First-principles data

According to DFT-HSE06, the Pd3S (100) surface [No. 63] (14.6 Å thick layer) (remark: doubtful: it includes the strain energy of another functional's geometry) has a surface energy of 1.18 J/m². At the DFT-HSE06 level, the Mg2BN2Br (010) surface [No. 15] (9.9 Å thick layer) shows a surface energy of 0.79 J/m². At the MEAM (force field) level, the NiCr4 (010) surface [No. 69] (7.7 Å thick layer) shows a surface energy of 2.13 J/m². According to SevenNet-0 (machine-learned potential), the RhIr8 (100) surface [No. 139] (8.1 Å thick layer) has a surface energy of 2.92 J/m².